{"formula": "YHS", "sg": "P63/mmc", "xc": "r²SCAN", "clamped-ion permittivity ε∞ computed with the r2SCAN functional": 7.01}